gas-phase DEA pathway of W(C2H4)(CO)5 with W(CO)5⁻ as the ionic fragment and C2H4 as the neutral fragment
functional: PBE0-D3(BJ)//ωB97X-D3(BJ)
remark: not checked against measurements
thermochemical threshold energy at 0 K: -0.79 eV

gas-phase dissociative ionization e⁻ + SiF3(NMe2) → SiF2(NMe2) + F⁺ + 2 e⁻
functional: r2SCAN-D4//ωB97X-D3(BJ)
remark: not checked against measurements
thermochemical threshold energy at 0 K: 24.31 eV